PBE0-D3(BJ)//ωB97X-D3(BJ) run on gas-phase electron-impact dissociative ionization e + HONO → N(OH)⁺ + O + 2e, parent molecule: nitrous acid finished: thermodynamic threshold (T = 0 K) = 15.23 eV
r²SCAN-D4//ωB97X-D3(BJ) run on the gas-phase dissociative ionization e⁻ + RhH(OAc)2 → RhH(OAc)⁺ + OAc + 2 e⁻ (remark: not checked against measurements) finished: thermodynamic threshold (T = 0 K) = 11.80 eV
ωB97M-V//ωB97X-D3(BJ) run on gas-phase ion-pair formation e⁻ + BMe(OH) → B(OH)⁺ + CH3⁻ + e⁻ (remark: not checked against measurements) finished: thermodynamic threshold (T = 0 K) = 11.95 eV
B2GP-PLYP-D3(BJ)//ωB97X-D3(BJ) run on the gas-phase ion-pair formation e⁻ + In(SH)3 → In(SH)2⁺ + SH⁻ + e⁻ (remark: not checked against measurements) finished: thermodynamic threshold (T = 0 K) = 7.98 eV
ωB97M-V//ωB97X-D3(BJ) run on dissociative attachment of an electron to the isolated 1:1 pyridine adduct of SnF4 to give the SnF4⁻ anion and free pyridine, py: pyridine (remark: not checked against measurements) finished: thermodynamic threshold (T = 0 K) = -1.18 eV
ωB97M-V//ωB97X-D3(BJ) run on H⁻ + SnH2Br⁺ ion-pair channel of gas-phase SnH3Br under electron impact (remark: not checked against measurements) finished: thermodynamic threshold (T = 0 K) = 10.07 eV
PBE0-D3(BJ)//ωB97X-D3(BJ) run on F⁻ + WH⁺ ion-pair channel of gas-phase WHF under electron impact (remark: not checked against measurements) finished: thermodynamic threshold (T = 0 K) = 10.39 eV
B2GP-PLYP-D3(BJ)//ωB97X-D3(BJ) run on electron-attachment-induced fragmentation of vapor-phase SO(OH)2 into SO2(OH)⁻ and neutral H, parent molecule: sulfurous acid (remark: not checked against measurements) finished: thermodynamic threshold (T = 0 K) = 0.40 eV
CCSD(T)//ωB97X-D3(BJ) run on gas-phase electron-impact dissociative ionization SnF2(NH2)2 + e⁻ → F⁺ + SnF(NH2)2 + 2e⁻ (remark: not checked against measurements) finished: thermodynamic threshold (T = 0 K) = 22.31 eV
r²SCAN-D4//ωB97X-D3(BJ) run on H⁻ + CH2CCl⁺ ion-pair channel of gas-phase C2H3Cl under electron impact, parent molecule: chloroethylene (remark: not checked against measurements) finished: thermodynamic threshold (T = 0 K) = 11.89 eV
ωB97M-V//ωB97X-D3(BJ) run on the gas-phase dissociative electron attachment e⁻ + ZrH3 → ZrH2⁻ + H (remark: not checked against measurements) finished: thermodynamic threshold (T = 0 K) = 2.42 eV
CCSD(T)//ωB97X-D3(BJ) run on gas-phase dissociative ionization e⁻ + BCl(NMe3) → B(NMe3) + Cl⁺ + 2 e⁻ (remark: not checked against measurements) finished: thermodynamic threshold (T = 0 K) = 17.74 eV
ωB97M-V//ωB97X-D3(BJ) run on the gas-phase ion-pair formation e⁻ + SbHF → SbF⁺ + H⁻ + e⁻ (remark: not checked against measurements) finished: thermodynamic threshold (T = 0 K) = 10.37 eV
r²SCAN-D4//ωB97X-D3(BJ) run on gas-phase ion-pair formation e⁻ + GaMe2(NH2) → GaMe(NH2)⁺ + CH3⁻ + e⁻ (remark: not checked against measurements) finished: thermodynamic threshold (T = 0 K) = 9.53 eV
r²SCAN-D4//ωB97X-D3(BJ) run on gas-phase dissociative electron attachment e⁻ + SnMe3(SMe) → SnMe2(SMe) + CH3⁻ (remark: not checked against measurements) finished: thermodynamic threshold (T = 0 K) = 2.70 eV
B2GP-PLYP-D3(BJ)//ωB97X-D3(BJ) run on electron-impact dissociative attachment of BFI2 gas forming BFI and I⁻ (remark: not checked against measurements) finished: thermodynamic threshold (T = 0 K) = 0.44 eV
ωB97M-V//ωB97X-D3(BJ) run on gas-phase electron-impact dissociative ionization BH2(SiH3) + e⁻ → H⁺ + BH(SiH3) + 2e⁻ (remark: not checked against measurements) finished: thermodynamic threshold (T = 0 K) = 17.79 eV
PBE0-D3(BJ)//ωB97X-D3(BJ) run on gas-phase dissociative electron attachment e⁻ + HtBu-amd → (CH3)3CNHC(CH2)NC(CH3)3 + H⁻, parent molecule: N,N'-di-tert-butylacetamidine (remark: not checked against measurements) finished: thermodynamic threshold (T = 0 K) = 3.35 eV
CCSD(T)//ωB97X-D3(BJ) run on the gas-phase dissociative ionization e⁻ + SnMe2(SiH3) → SnMe(SiH3) + CH3⁺ + 2 e⁻ (remark: not checked against measurements) finished: thermodynamic threshold (T = 0 K) = 11.60 eV
PBE0-D3(BJ)//ωB97X-D3(BJ) run on the gas-phase ion-pair formation e⁻ + SiBr3I → SiBr3⁺ + I⁻ + e⁻ (remark: not checked against measurements) finished: thermodynamic threshold (T = 0 K) = 7.63 eV
B2GP-PLYP-D3(BJ)//ωB97X-D3(BJ) run on HfCl3⁻ formation through loss of neutral NiPr2 in DEA to gaseous HfCl3(NiPr2) (remark: not checked against measurements) finished: thermodynamic threshold (T = 0 K) = 3.16 eV
B2GP-PLYP-D3(BJ)//ωB97X-D3(BJ) run on gas-phase ion-pair formation e⁻ + FeCpCl(CO)2 → FeCp(CO)2⁺ + Cl⁻ + e⁻ (remark: not checked against measurements) finished: thermodynamic threshold (T = 0 K) = 6.78 eV
B2GP-PLYP-D3(BJ)//ωB97X-D3(BJ) run on gas-phase electron-impact dissociative ionization e + CHF2CHF → CHF2⁺ + CHF + 2e, parent molecule: 1,2,2-trifluoroethyl radical (remark: not checked against measurements) finished: thermodynamic threshold (T = 0 K) = 12.49 eV
ωB97M-V//ωB97X-D3(BJ) run on the gas-phase ion-pair formation e⁻ + SnH2Me → SnH2⁺ (as loosely held pieces) + CH3⁻ + e⁻ (remark: not checked against measurements) finished: thermodynamic threshold (T = 0 K) = 9.40 eV
ωB97M-V//ωB97X-D3(BJ) run on gas-phase dissociative electron attachment e⁻ + SnEt3 → SnEt2 + C2H5⁻ (remark: not checked against measurements) finished: thermodynamic threshold (T = 0 K) = 1.77 eV
CCSD(T)//ωB97X-D3(BJ) run on electron-impact ion-pair formation from gas-phase Rh(NH2)3 yielding Rh(NH2)2⁺ and NH2⁻ (remark: not checked against measurements; a ground state's spin is unsure) finished: thermodynamic threshold (T = 0 K) = 10.03 eV
r²SCAN-D4//ωB97X-D3(BJ) run on the gas-phase ion-pair formation e⁻ + HfEt → Hf⁺ + C2H5⁻ + e⁻ (remark: not checked against measurements; an atom's spin-orbit lowering may be too small) finished: thermodynamic threshold (T = 0 K) = 9.60 eV
PBE0-D3(BJ)//ωB97X-D3(BJ) run on the gas-phase dissociative ionization e⁻ + SnH2(PMe3) → SnH(PMe3) + H⁺ + 2 e⁻ (remark: not checked against measurements) finished: thermodynamic threshold (T = 0 K) = 16.22 eV
CCSD(T)//ωB97X-D3(BJ) run on dissociative electron attachment to gas-phase SiH3(OH) forming OH⁻ and SiH3 (remark: not checked against measurements) finished: thermodynamic threshold (T = 0 K) = 3.46 eV
PBE0-D3(BJ)//ωB97X-D3(BJ) run on gas-phase electron-impact dissociative ionization SnFBr2 + e⁻ → Br⁺ + SnFBr + 2e⁻ (remark: not checked against measurements) finished: thermodynamic threshold (T = 0 K) = 13.15 eV
ωB97M-V//ωB97X-D3(BJ) run on gas-phase dissociative electron attachment e⁻ + Al(SiMe3)Cl → AlCl + SiMe3⁻ (remark: not checked against measurements) finished: thermodynamic threshold (T = 0 K) = 0.03 eV
PBE0-D3(BJ)//ωB97X-D3(BJ) run on electron-attachment-induced fragmentation of vapor-phase BOCl into BO⁻ and neutral Cl (remark: not checked against measurements) finished: thermodynamic threshold (T = 0 K) = 2.75 eV